| Compound | Space group | System | Method | Result |
|---|---|---|---|---|
| monoclinic ordered Hf$_{0.5}$Zr$_{0.5}$Nb$_2$MoB$_4$ | P2/m, No. 10 | - | SevenNet-l3i5 (machine-learned potential) | bulk elastic modulus 223 GPa |
| monoclinic Ta$_5$Co intermetallic | C2/m, No. 12 | (100) surface plane, thickness t = 9.6 Å | HSE06 | net magnetic moment μ 0.41 Bohr magnetons per atom |